Simulation summary

Within DFT (r2SCAN), a-W75Hf11Ni8Si6 (remark: a learned potential made the glass) is found to have a Young's modulus of 176.830 GPa. Within DFT (r2SCAN), a-W52Nb48 (remark: a learned potential made the glass) is found to have a Young's modulus of 131.442 GPa. a-Zr62Ni21Ta17 was studied in DFT (r2SCAN) (remark: a learned potential made the glass), where its Young's modulus equals 62.019 GPa. a-Fe75B18W7 was studied in DFT (r2SCAN) (remark: a learned potential made the glass), where its Young's modulus equals 168.572 GPa. Within DFT (r2SCAN), non-crystalline Ni53Ir29N13Si5 (remark: a learned potential made the glass) is found to have a Young's modulus of 118.059 GPa. Within DFT (r2SCAN), a-Ni61Zr21Hf18 (remark: a learned potential made the glass; the density missed its lab check) is found to have a Young's modulus of 89.814 GPa, a mean coordination by solid-angle shells of 11.977 and a mean bond length by solid-angle shells of 2.752 Å. Within DFT (r2SCAN), amorphous Fe56B35Ga9 (remark: a learned potential made the glass; the density missed its lab check) is found to have a Young's modulus of 171.259 GPa. amorphous Fe62B21Ga17 was studied in DFT (r2SCAN) (remark: a learned potential made the glass), where its Young's modulus equals 151.527 GPa. a-Mg60Ni21Al19 was studied in DFT (r2SCAN) (remark: a learned potential made the glass), where its Young's modulus equals 60.703 GPa. a-Ni82P18 was studied in DFT (r2SCAN) (remark: a learned potential made the glass), where its Young's modulus equals 118.421 GPa. amorphous Fe71B19Ti10 was studied in DFT (r2SCAN) (remark: a learned potential made the glass; the density missed its lab check), where its Young's modulus equals 165.362 GPa, its mean coordination by solid-angle shells equals 12.135 and its mean bond length by solid-angle shells equals 2.503 Å. Within DFT (r2SCAN), amorphous Co84Ta16 (remark: a learned potential made the glass; the density missed its lab check) is found to have a Young's modulus of 147.034 GPa, a mean coordination by solid-angle shells of 12.495 and a mean bond length by solid-angle shells of 2.575 Å. Within DFT (r2SCAN), amorphous Fe58P23Si19 (remark: a learned potential made the glass) is found to have a Young's modulus of 157.793 GPa. a-Fe44Co30B21C5 was studied in DFT (r2SCAN) (remark: a learned potential made the glass), where its Young's modulus equals 162.857 GPa. Within DFT (r2SCAN), amorphous Fe77P16C7 (remark: a learned potential made the glass) is found to have a Young's modulus of 134.530 GPa. Within DFT (r2SCAN), a-W71Ni29 (remark: a learned potential made the glass) is found to have a Young's modulus of 181.659 GPa. a-Zr39Cu33Ti28 was studied in DFT (r2SCAN) (remark: a learned potential made the glass; the density missed its lab check), where its Young's modulus equals 67.087 GPa, its mean coordination by solid-angle shells equals 12.310 and its mean bond length by solid-angle shells equals 2.928 Å. a-Zr78Si22 was studied in DFT (r2SCAN) (remark: a learned potential made the glass; the density missed its lab check), where its Young's modulus equals 89.783 GPa. Within DFT (r2SCAN), a-Ta59Nb23Al18 (remark: a learned potential made the glass) is found to have a Young's modulus of 131.473 GPa. Within DFT (r2SCAN), a-Cu59Zr41 (remark: a learned potential made the glass; the density missed its lab check) is found to have a Young's modulus of 70.059 GPa, a mean coordination by solid-angle shells of 12.070 and a mean bond length by solid-angle shells of 2.841 Å. Co3 Fe1 Ti2 (space group No. 166) was studied in DFT (r2SCAN), where its Young's modulus equals 189 GPa and its universal anisotropy index equals 1.5. Within DFT (r2SCAN), a-Ni29Ti27Cu22P22 (remark: a learned potential made the glass; the density missed its lab check) is found to have a Young's modulus of 115.335 GPa, a mean coordination by solid-angle shells of 11.517 and a mean bond length by solid-angle shells of 2.601 Å. a-Fe78B12Nb10 was studied in DFT (r2SCAN) (remark: a learned potential made the glass; the density missed its lab check), where its Young's modulus equals 138.494 GPa, its mean coordination by solid-angle shells equals 12.360 and its mean bond length by solid-angle shells equals 2.564 Å. Within DFT (r2SCAN), a-Zr51Cu49 (remark: a learned potential made the glass; the density missed its lab check) is found to have a Young's modulus of 63.295 GPa, a mean coordination by solid-angle shells of 12.090 and a mean bond length by solid-angle shells of 2.912 Å.